Y₅Ga₃ in C2/m, #12, neutral missing Y atom (VY) (site 3 of 4), 32-atom cell, Y-rich growth conditions by DFT (r2SCAN) => formation energy 2.99 eV
Sn₃Ge₂SiN₈ in R3m, #160, neutral missing Ge atom (VGe) (6-fold site), 56 atoms per supercell, pure elements as reference by MACE-MPA-0 (machine-learned potential) => formation energy 2.46 eV
La3CuO6 in Cmc21, neutral O vacancy (site 4 of 4), 40-atom cell, from the pure elements by r2SCAN+rVV10 (remark: doubtful: it includes the strain energy of another functional's geometry) => formation energy 2.28 eV
ScAsSe in I4/mmm, #139, neutral C interstitial (Cᵢ), 30 atoms per supercell, pure elements as reference by mBEEF (remark: doubtful: it includes the strain energy of another functional's geometry) => formation energy 4.19 eV
Zr2TiN in Immm, neutral Ti interstitial, 36-atom cell, from the pure elements by PET-OMat-S (machine-learned potential) => formation energy 3.57 eV
Ta₂NbV₃N₆ in P6̄, #174, neutral missing N atom (Va_{N}), 36 atoms per supercell, pure elements as reference by DFT-PBEsol => formation energy 3.50 eV
HfTa₃Si₂ in Fmm2, #42, neutral C interstitial (Cᵢ), 36 atoms per supercell, pure elements as reference by r2SCAN+SOC (remark: doubtful: it includes the strain energy of another functional's geometry) => formation energy 1.23 eV
CaRu6P4 in P-6m2, neutral P vacancy (9-fold site), 33-atom cell, from the pure elements by DFT (r2SCAN) => formation energy 5.43 eV